wurtzite CdSe (space group P6₃mc, hexagonal), +2.4% [11̄00] uniaxial strain
functional: PBEsol
electron band mass: 0.05 m₀
measured: unstrained CdSe (wurtzite, P63mc): electron mass = 0.13 m_e (300 K)

InAl₂As₃ (space group Imm2, orthorhombic), +2% [001] uniaxial strain
functional: r²SCAN
electron band mass: 0.10 m₀

ScB₃N₄ (space group Amm2, orthorhombic)
functional: PBEsol
electron band mass: 0.81 m₀

BaBiSbO6 (space group P312), on the lattice of BaBiAsO6
functional: PBEsol+D3(BJ)
electron band mass: 0.50 m₀